Calculated properties

BaFe₂Se₃ in Pnma / optB86b-vdW (remark: in its own antiferromagnetic order) / net magnetic moment μ: 0.00 μ_B/atom